Simulation summary

RuWO5 [I4mm] was studied in LDA, where its computed E_gap equals 0.00 eV.